Computed values

Crystal & Space group & Case & experiment & Theory & Lattice parameter a [Å] & Cell parameter along the c axis [Å] & ρ_calc [g/cm3] & Average nearest-neighbour interatomic distance [Å] & d_min(Se–first shell) [Å] & Longest Se–neighbour distance in the first coordination sphere [Å] \\
\hline
tetragonal UGeSe & No. 139 & +1.5% uniaxial deformation along [001] & unstrained UGeSe (UGeTe type, I4/mmm): a = 3.933, c = 16.966 Å (X-ray powder diffraction); unstrained UGeSe (phase not stated): density = 9.86 g/cm³ (tetragonal, calculated from lattice parameters) & DFT (PBEsol) & 3.896 & 16.29 & 10.46 & 2.818 & 2.849 & 2.944 \\